DFT results

At the PBE0-D3(BJ)/SMD//B3LYP-D4 level, the aqueous reaction Si(NH$_{2}$)$_{2}$F-NHSiH$_{3}$ + HF$_{2}$⁻ (Si–N scission, SiN_x cluster model) (microsolvated by 2 extra waters, 1 mol/L etchant, associative route) (remark: this method missed its lab check) shows a ΔG of the reactant complex vs. separated reactants (25 °C) of 18.0 kJ/mol, a relative Gibbs energy of TS1 (Si-F formation, 25 °C, separated reactants taken as zero) of 47.3 kJ/mol, a G(first intermediate, adduct) − G(separated reactants) at 25 °C of 9.7 kJ/mol, a Gibbs free energy change from the isolated reactants to the second transition state (involving 2 H transfers) at 25 °C of 9.3 kJ/mol, a relative Gibbs energy of the adduct INT2 (25 °C, separated reactants as zero) of -27.0 kJ/mol and a Gibbs energy ΔG of transition state 3 (silicon–fluorine bond formation) at 25 °C with respect to the reactants at infinite separation of 37.1 kJ/mol.
According to r2SCAN+rVV10, H$_{2}$S on amorphous Al$_{2}$O$_{3}$ (7.2 F per nm²) (non-dissociative adsorption, θ = 0.90 nm⁻²) (remark: one small patch, and a learned potential made the glass; the surface is metastable, as it has a lower form; a bond of the surface opens) has a substrate deformation energy E$_{def}$,sub of 0.46 eV, a molecular deformation energy on adsorption of 0.01 eV, an interaction energy (E$_{int}$) of the distorted fragments, adsorbate and surface of -1.37 eV, a nonlocal correlation contribution to the adsorption energy (dispersion) of -0.13 eV, a zero-point energy change upon adsorption (ΔZPE) of 0.10 eV and an ω$_{max}$ of the adsorbate (harmonic) of 2687 cm-1.
According to ωB97X-D3(BJ), the gas-phase oxidative addition Rh(MeCp) + NH3 → RhH(MeCp)(NH2) has a ΔS$_{r}$(T = 298 K, P = 1 bar) of -163.2 J/(mol K) and a ΣZPE(products) − ΣZPE(reactants) of 5.0 kJ/mol.
According to PBEsol ΔSCF on r2SCAN+rVV10 geometries, a surface O atom (bonded to H and In; donating an H bond to O; 0.4 Å above the adsorbate-free surface's top heavy atom) beside intact adsorbed SiMe2(NMe2)2 on amorphous InGaZnO4 with 6.9 OH per nm² (coverage 0.86 per nm²) (remark: its lab check passed, but had no case like this; one small patch, and a learned potential made the glass; the surface is metastable, as it has a lower form; a bond of the surface opens) has an O 1s binding energy (referenced to the vacuum level of the adsorbate-free surface, calibrated to one measured line) of 534.88 eV and a binding energy offset of the oxygen 1s photoemission peak from the substrate's own peak of 0.23 eV.
According to rev-vdW-DF2, *C$_{2}$H$_{5}$ + *O → *CH$_{3}$CH + *OH on Mo(321) (remark: not checked against measurements) has a reaction energy with each species adsorbed separately of 0.72 eV.
At the PBEsol ΔSCF on r2SCAN+rVV10 geometries level, an Al atom (bonded to 3 C, and to O of the surface) of intact adsorbed AlEt3 on clean m-HfO$_{2}$($\bar{1}$11) (surface coverage 0.76 nm⁻²) (remark: not checked against measurements) shows a XPS chemical shift of Al 2p3/2 relative to aluminum bonded to 3 C in gaseous triethylaluminum (TEA) of -1.57 eV.
At the optB88-vdW on rev-vdW-DF2 geometries level, an ordered monolayer of the phosphonic acid C18H39O3P (R-PO(OH)2 → RPO3H* + H*, R = octadecyl, H* on a surface anion) on bare wurtzite ZnO(10-10) (molecules packed at 2.98 per nm², 1 to a cell) (remark: not checked against measurements) shows a ΔE$_{rxn}$ per molecule (vs uncoated surface + gas, negative if favourable) of -5.27 eV.
According to B2GP-PLYP-D3(BJ)//ωB97X-D3(BJ), the gas-phase ion-pair formation e⁻ + InHMeCl → InMeCl⁺ + H⁻ + e⁻ (remark: not checked against measurements) has an E$_{th}$ (thermochemical, 0 K) of 9.20 eV.
At the r²SCAN level, the Σ59 (553)[1-10] symmetric tilt grain boundary in diamond-cubic C (remark: not checked against measurements; the work of separation may be too high; may not be converged; the cut leaves faces that lie above the crystal's plain ones) shows a separation work of 6.73 J/m^2.
According to r2SCAN+rVV10, one Ne atom in low-density non-crystalline SiO$_{2}$ (lowest-energy solute site in one amorphous cell, centred 3.07 Å from the nearest atom of the solute-free host, minimum solute–host separation r(Ne–O) = 3.08 Å) (remark: not checked against measurements; the glass is a bond-switching model) has a solution energy E$_{sol}$ (gas-phase reference, negative = bound) of -0.11 eV and a zero-point energy correction to the solution energy of 0.01 eV.
According to r2SCAN+rVV10, the reaction Ti(NMe2)4 → C8H23N4Ti* + H* (by C-H scission; Ti(NMe2)4 = tetrakis(dimethylamido)titanium) at a full inhibitor layer of aniline (bound by aniline → C6H6N* + ½ H2; 1.9 per nm²) on bare ruthenium(0001) (1.57 nm² supercell) has a reacting C–H bond distance at the saddle point of 1.59 Å, a reacting H–Ru bond distance at the saddle point of 1.68 Å and a reacting C–Ru bond distance at the saddle point of 2.43 Å.
According to r²SCAN, tantalum impurity at the CSL Σ9 (221)[1$\bar{1}$0] symmetric tilt boundary in fcc copper (solute replacing Cu at 3.4 Å from the GB plane, coverage of 1 atom per 0.77 nm²) (remark: this method missed its lab check) has a segregation energy relative to a substitutional site in bulk Cu (negative = favorable segregation) of -0.20 eV.
At the RPBE//r2SCAN+rVV10 level, the etch step (*Ge)2(*GeH)Ge(OH) + HF(g) + H2O(g) → (*Ge)2(*GeH)GeF + H2O(g) + H2O(g) (HF replacing OH, with H2O as the proton's relay) on Ge(100)-(2×1), with one OH and one H on each dimer, and every OH on the same side of the row (at a site where one Ge atom starts bonded to O at 1.80, Ge at 2.44, Ge at 2.45, Ge at 2.51 Å, 1.28 nm² cell) (remark: not checked against measurements) shows a co-adsorption energy of both molecules before reaction (negative if bound) of -0.60 eV, a ΔE$_{rxn}$ (separated reactants → separated products) of -0.33 eV, a reaction energy before product desorption, relative to the separated reactants of -0.54 eV and a combined desorption energy of the two gas-phase products of 0.21 eV.
At the ωB97M-V without VV10//ωB97X-D3(BJ) level, gaseous ZnCl(NiPr2) (name: chloro(diisopropylamido)zinc) (remark: not checked against measurements) shows a mean static electronic polarizability ⟨α⟩ of 18.1 Å^3.
At the r2SCAN+rVV10 level, P_S in free-standing monolayer Janus 2H-WSSe shows a lowest-energy charge state for a mid-gap Fermi level of -1 e.
According to PBE0-D3(BJ)/SMD//B3LYP-D4, the aqueous SiH$_{2}$(SiH$_{3}$)–F + H2O reaction (Si–F cleavage, cluster model of Si following a halogen etch) (neat H₂O, associative path, 3 added explicit H₂O) (remark: this method missed its lab check) has a free energy of activation ΔG$_{act}$ (25 °C, max. rise from reactants or any prior minimum) of 60.1 kJ/mol and a log10 of the pseudo-first-order Eyring rate constant per bond in s⁻¹ at 25 °C in pure water of 2.3.